{"formula": "Sb2STe2", "sg": "Pm", "case": "atomically thin sheet, 1L nanosheet", "xc": "HSE06+D3", "computed minimum direct energy gap [eV]": 1.400, "mh* (harmonic average over directions) [m_0]": 0.481}
{"formula": "NbMo5PtAg", "sg": "Pmm2", "xc": "HSE06", "density of states within about 0.4 eV of the Fermi energy [states/eV per atom]": 0.796}
{"formula": "Cr4AlGeC2", "sg": "P-6m2", "case": "(11-20) surface, 4.3 Å film", "xc": "PBEsol", "magnetization M [μ_B/atom]": 0.30}
{"formula": "Mg2CdHf3N6", "sg": "P31m", "xc": "LDA", "remark": "doubtful: it includes the strain energy of another functional's geometry", "E_f [eV atom⁻¹]": -1.54}
{"formula": "Bi2Sb2S3Te3", "case": "atomically thin sheet", "xc": "LDA", "ionisation energy [eV]": 5.34}
{"formula": "Rh4CuAl5", "sg": "P4/mmm", "xc": "HISS", "density of states within about 0.2 eV of the Fermi energy [states/eV per atom]": 0.166}
{"formula": "AgS2", "sg": "Cc", "case": "As_{S} (site 4 of 4), 1 in every 24 substituted", "xc": "PBEsol", "computed largest energy gap near the Fermi level [eV]": 0.820, "computed ε(lowest unoccupied) − ε(highest occupied) [eV]": 0.000}
{"formula": "ZrNb3C3 (11-20)", "sg": "R3m", "case": "4.7 Å thick", "xc": "r2SCAN", "mean nearest-neighbour distance [Å]": 2.088, "vertical distance between the film's topmost and bottommost nuclei [Å]": 3.427, "shortest interatomic distance d_min [Å]": 1.996}
{"formula": "CoNi2Cu", "sg": "R-3m", "xc": "PET-OMat-S (machine-learned potential)", "remark": "without LO-TO splitting", "highest phonon wavenumber at q = 0 (without LO–TO splitting) [cm-1]": 289}
{"formula": "Mo2Pd3", "case": "(001) film, about 10 Å thick ({100} on the underlying cubic axes), with Ag for the outermost Pd", "xc": "LDA", "density of states within about 0.2 eV of the Fermi energy [states/eV per atom]": 1.005}
{"formula": "FeCo3Ga2 (110)", "sg": "P4/mmm", "case": "4.0 Å thick", "xc": "HSE12s", "computed VBM–CBM gap [eV]": 0.00}
{"formula": "H2Cu3O2F4", "sg": "P2_1/c", "case": "neutral V_{O}, 44 atoms per supercell", "xc": "PBEsol", "remark": "not the ground state", "total magnetization of the cell [Bohr magnetons]": 10, "highest spin magnetic moment among all atomic sites [Bohr magnetons]": 0.666}
{"formula": "RhCuAl2", "sg": "Fm-3m", "case": "Si_{Al}, 1 in every 16 substituted", "xc": "r2SCAN", "density of states within about 0.4 eV of the Fermi energy [states/eV per atom]": 0.347}
{"formula": "HfSn2S2Te4", "sg": "Cm", "xc": "LDA", "computed VBM–CBM gap [eV]": 0.00}
{"formula": "BaFe2C2", "sg": "I4/mmm", "case": "Mn_{Fe}, 1 in every 10 substituted", "xc": "SOGGA11", "density of states within about 0.4 eV of the Fermi energy [states/eV per atom]": 0.802}
{"formula": "Mo2GaC MAX phase", "sg": "P63/mmc", "case": "Ru substituting for Mo, 1 in 16", "xc": "r2SCAN", "unit cell dimension a [Å]": 3.056, "c [Å]": 13.06, "average bond length at the dopant site (3 nearest neighbors) [Å]": 2.114, "atomic volume change ΔΩ/Ω0 [%]": -0.515}
{"formula": "PtBi2Se (11-20)", "sg": "R-3m", "case": "7.9 Å thick", "xc": "r2SCAN", "density of states within about 0.2 eV of the Fermi energy [states/eV per atom]": 0.528}
{"formula": "SrMg8Zn4", "sg": "C2/m", "case": "neutral Zn vacancy, 26-atom cell, from the pure elements", "xc": "PBEsol", "defect formation enthalpy ΔHf [eV]": 1.04}
{"formula": "orthorhombic CuGeO3", "sg": "Pmma", "case": "sheet, 1 layer", "xc": "PBEsol+DMFT", "remark": "not the ground state", "maximum PM-phase persistent d-shell moment [Bohr magnetons]": 0.855, "highest instantaneous on-site magnetic moment of the d electrons [Bohr magnetons]": 0.940}
{"formula": "Pb3Cd2S5", "sg": "C2/m", "case": "neutral V_{S} (site 3 of 3), 30-atom host supercell, chemical potentials taken from the elemental phases", "xc": "SevenNet-0 (machine-learned potential)", "defect formation enthalpy ΔHf [eV]": 1.16}
{"formula": "FeCr2Se4", "sg": "C2/m", "case": "(110) surface, 10.2 Å film", "xc": "PBEsol", "work function [eV]": 4.80}
{"formula": "GeSe", "sg": "Imm2", "case": "(100) surface, 11.3 Å film", "xc": "r2SCAN", "surface energy γ [J/m2]": 0.36}
{"formula": "Ti2PtNi2 (100)", "sg": "P4/mbm", "case": "6.7 Å thick", "xc": "HISS", "work function [eV]": 3.85}
{"formula": "ScRu2As2", "sg": "Fmmm", "xc": "HSE06", "density of states within about 0.4 eV of the Fermi energy [states/eV per atom]": 0.281}